## a free-standing (100) film of 3 cation layers cut from polar orthorhombic (Pca21) ZrO2, polar axis c, bare
one-shot HSE06 on r²SCAN+rVV10 orbitals and geometries results
remark: not checked against measurements; the film left that phase as it relaxed, and what it became depends on the search
slab energy in excess of the bulk crystal divided by the total area of both surfaces: 1.286 J m⁻²
excess energy over the monoclinic bulk crystal (space group P21/c): 750.9 meV per cation